Simulation summary

| crystal | symmetry | system | theory | remark | ΔV per Y atom vs. the undoped host [Å^3] |
|---|---|---|---|---|---|
| Ru | P6_3/mmc | ordered alloy formed by replacing 1 out of every 16 Ru atoms with Y, neutral Ru15Y cell of symmetry P-6m2 | r2SCAN | good to about 1 Å³ | 10.0 |